Computed values

We ran DFT-PBEsol on Mg2InBi (Pmmn, No. 59) and found that its unit-cell edge length a is 5.323 Å, its b-axis length is 7.012 Å, its lattice parameter c is 5.303 Å, its theoretical density is 6.248 g/cm3, its average nearest-neighbour interatomic distance is 3.149 Å and its shortest interatomic distance is 3.138 Å.

We ran DFT-PBEsol on a neutral Ni vacancy (13-fold site) in Ni7Cu2 (P-62m) (27-atom cell, Cu-rich) and found that its formation enthalpy is 1.65 eV.

When a (10-11) slab of Li2CaAg2P2 (R-3m, No. 166) (film thickness 10.9 Å) is calculated with DFT-HSE06, the valence band maximum below the vacuum level is 3.79 eV.

We ran DFT-PBEsol on Nb5C2 (C2/c, No. 15) and found that its heat of formation is -0.40 eV atom⁻¹.

We ran DFT-r2SCAN on a (11-20) slab of CuGaSn (R-3m, No. 166) (film thickness 10.7 Å) and found that its computed band gap E_g is 0.00 eV.

We ran DFT-PBEsol on a (110) slab of Hf2ZnIn (P4/mmm, No. 123) (film thickness 4.3 Å) and found that its WF is 3.78 eV.

When neutral boron in an interstitial position in Pd5HgAs (P4/mmm, No. 123) (relative to the pure elements, supercell of 28 atoms) is calculated with DFT-r2SCAN, the formation enthalpy is 0.62 eV.

We ran DFT-r2SCAN on Si substituting for Mo in BaMoO4 (C2/c) (1 in 4) and found that its cell spin magnetic moment is 1.999 Bohr magnetons and its largest local spin magnetic moment μ_spin is 0.460 Bohr magnetons.

When a neutral germanium vacancy (site 5 of 5) in ordered GeSe0.4Te0.6 (Cm, No. 8) (relative to the pure elements, supercell of 30 atoms) is calculated with PET-OMAD-S (machine-learned potential), the formation enthalpy is 0.24 eV.

When the (010) surface of PbSnSSe (Cm) (6.3 Å film) is calculated with PET-OMat-S (machine-learned potential), the surface formation energy is 0.38 J/m².

When Ti5O2 (C2/c) is calculated with r2SCAN+rVV10 (remark: doubtful: it includes the strain energy of another functional's geometry), the heat of formation is -1.76 eV atom⁻¹.

We ran SevenNet-l3i5 (machine-learned potential) on BaPtTe (P63/mmc) and found that its Voigt–Reuss–Hill shear modulus is 21.61 GPa, its Hill Young's modulus E_H is 57.89 GPa, its C11 is 125.4 GPa, its C12 is 80.65 GPa, its C13 is 30.19 GPa and its C33 is 65.06 GPa.

When Ca2BiF (P21/c, No. 14) is calculated with DFT-PBEsol, the electron effective mass is 0.13 m₀.

We ran DFT-HSE06 on a neutral tungsten vacancy in TiNbW2Al12 (Pmmm, No. 47) (relative to the pure elements, supercell of 32 atoms) (remark: doubtful: it includes the strain energy of another functional's geometry) and found that its formation enthalpy is 0.75 eV.

We ran DFT-HSE06 on a (010)-oriented film of TiMo3 (≈9-Å-thick layer, film plane {110} in the underlying cubic frame, outermost Ti exchanged for Al) and found that its N(E) within ~0.2 eV of E_F is 0.454 states/eV per atom.

When Li substituting for Ag in Au4Ag (I4/mmm) (1 in 5) is calculated with DFT-PBEsol, the substitution energy is -1.00 eV.

We ran DFT-HSE06 on Y5Sc3As4P4 (C2/m, No. 12) and found that its computed band gap E_g is 0.00 eV.

We ran DFT-HSE06 on a (001) slab of HfPo (Fm-3m, No. 225) (film thickness 8.9 Å) (remark: doubtful) and found that its N(E) within ~0.2 eV of E_F is 1.121 states/eV per atom.

We ran DFT-r2SCAN on a silver-for-tin substitution in Pb3SnSe2Te2 (P4mm, No. 99) (1-in-4 replacement) (remark: doubtful: it includes the strain energy of another functional's geometry) and found that its substitution energy is 0.56 eV.

When a manganese-for-magnesium substitution in MgLaAu4Zn2 (R-3m, No. 166) (1-in-4 replacement) is calculated with HSEsol, the N(E) within ~0.4 eV of E_F is 0.369 states/eV per atom, the spin polarisation near the Fermi level is -1.75 %, the cell spin magnetic moment is 4.367 Bohr magnetons and the largest local spin magnetic moment μ_spin is 4.442 Bohr magnetons.

When Hf2FeCo3Ni3 (P1) is calculated with DFT-r2SCAN, the volume is 12.8 A^3/atom.

We ran MS-PBEl on niobium hemicarbide (P-3m1, No. 164) and found that its N(E) within ~0.4 eV of E_F is 0.447 states/eV per atom.

When SrIrCuZn (R3m) is calculated with DFT-HSE06, the computed band gap E_g is 0.00 eV.

When the (100) surface of WTi3C4 (I4/mmm) (8.6 Å film) is calculated with DFT-PBEsol, the WF is 4.04 eV.

We ran r2SCAN+D4 on the (110) surface of Sr2Ca (I4/mmm) (11.6 Å film) and found that its WF is 2.57 eV.

We ran DFT-PBEsol on the (11-20) surface of Zr6AlN (R-3) (12.6 Å film) and found that its N(E) within ~0.2 eV of E_F is 1.073 states/eV per atom.

We ran LAK on ZrTaNi4Si4 (Cmmm) and found that its N(E) within ~0.4 eV of E_F is 0.543 states/eV per atom.

When the (100) surface of V5Ir (Cmmm) (8.5 Å film) is calculated with r2SCAN+SOC, the N(E) within ~0.2 eV of E_F is 0.910 states/eV per atom.

We ran WC on a (11-20) slab of Sr2NiCu (R3m, No. 160) (film thickness 6.2 Å) and found that its WF is 1.95 eV.

When a hafnium-for-zirconium substitution (15-fold site) in Zr2CoGe2 (C2/m, No. 12) (doped with 25% hafnium) is calculated with mTASK, the N(E) within ~0.4 eV of E_F is 0.556 states/eV per atom.

When V3W5 (P4/mmm, No. 123) is calculated with DFT-PBEsol, the heat of formation is -0.10 eV atom⁻¹.

We ran BEEF-vdW on Pt substituting for Pd in Pd2Cu13 (P-1) (1 in 4) (remark: doubtful: it includes the strain energy of another functional's geometry) and found that its substitution energy is -0.15 eV.